- ordered In0.5Al0.5Sb (space group R3m, no. 160): DFT (r2SCAN) (remark: without LO-TO splitting) maximum zone-center phonon frequency (no LO-TO splitting) 311 1/cm
- SiSbTe3 (space group Cm, no. 8), Cm atomic arrangement with 63% mixed pairs: rev-vdW-DF2 electronic DOS in a window of about ±0.4 eV centered on the Fermi energy 0.395 states/eV per atom, energy relative to the Cm ordering with 33% unlike pairs -5.758 meV per atom